## rhombohedral Sr$_2$NiGe (space group #160), neutral Ni-on-Ge antisite (Ni$_{\mathrm{Ge}}$), 28-atom cell, from the pure elements
DFT-PBEsol results
formation enthalpy: 1.59 eV